Computed values

We ran r²SCAN+rVV10 on the 180° domain wall on (110) in polar orthorhombic (Pca21) HfO2 (a twin that exchanges a and b, by the operation (b,a,-c)) (remark: not checked against measurements) and found that its wall energy is 565.8 mJ/m², its barrier for the whole wall to move one step (with oxygen staying in its cation tetrahedron) is 112.3 mJ/m², its field that removes the barrier for the whole wall to move at 0 K (with oxygen staying in its cation tetrahedron) is 15 MV/cm, its change in polarization across the wall (with oxygen staying in its cation tetrahedron) is 108.0 μC/cm² and its expansion across the wall is 6 pm.